Computed values

KLi6AsO6 [R-3m] was studied in DFT (PBEsol), where its elastic constant C13 equals 48.74 GPa, its elastic constant C33 equals 210.3 GPa, its elastic constant C44 equals 65.97 GPa, its Poisson's ratio (Hill average) equals 0.253, its longitudinal speed of sound in a polycrystal equals 7.414 km/s and its transverse speed of sound in a polycrystal equals 4.266 km/s.

Within DFT (PBEsol), ZrAuAg₂ [I4/mmm, no. 139] is found to have an elastic constant C13 of 128.6 GPa, an elastic constant C33 of 161.4 GPa, an elastic constant C44 of 76.61 GPa, a Drude plasma energy (mean over directions) of 4.340 eV, a Drude plasma energy (in the basal plane) of 4.771 eV and a Drude plasma energy (along c) of 3.315 eV.

Within DFT (PBEsol), KAlSi [P6₃/mmc, no. 194] is found to have an elastic constant C13 of 5.80 GPa, an elastic constant C33 of 41.12 GPa, an elastic constant C44 of 13.46 GPa, a Poisson's ratio (Hill average) of 0.214, a longitudinal speed of sound in a polycrystal of 5.981 km/s and a transverse speed of sound in a polycrystal of 3.607 km/s.

Within DFT (PBEsol), Ba₂MnZn₂Sb₂O₂ [I4/mmm, no. 139] is found to have an elastic constant C13 of 38.74 GPa, an elastic constant C33 of 66.39 GPa, an elastic constant C44 of 33.79 GPa, a largest spin moment on one atom of 4.059 μB, a Poisson's ratio (Hill average) of 0.276 and a longitudinal speed of sound in a polycrystal of 3.976 km/s.